{"compound": "Bi₂Cd₂Sr", "space_group": "P3̄m1", "method": "BEEF-vdW", "formation energy [eV/atom]": -0.4}
{"compound": "In3AlSbAs3", "space_group": "Pmm2", "method": "HSE06 hybrid DFT", "formation energy [eV/atom]": -0.4}
{"compound": "TaSi", "space_group": "Pnma", "system": "+1% uniaxial strain along [001]", "method": "SevenNet-0 (machine-learned potential)", "volume [Å³/atom]": 15}
{"compound": "HfRe3S6Te2", "space_group": "P3m1", "method": "r2SCAN+D3(BJ)", "lowest optical phonon at the zone centre (negative if imaginary) [cm⁻¹]": 13.45}
{"compound": "ordered Ga₀.₂In₀.₈As", "space_group": "Imm2", "method": "DFT (PBEsol)", "highest zone-centre vibration of the computed cell [cm⁻¹]": 242.3}
{"compound": "VY₂AsO₈", "space_group": "I4̄m2", "method": "DFT (PBEsol)", "static dielectric constant": 11}
{"compound": "Pb₇S₂Se₂Te₃", "space_group": "C2/m", "method": "r2SCAN0", "calculated band gap [eV]": 1.6}
{"compound": "NbSi₄GeC₄", "space_group": "Cm", "method": "r2SCAN meta-GGA", "mean distance from the Nb site to its 4 nearest neighbours [Å]": 2.176}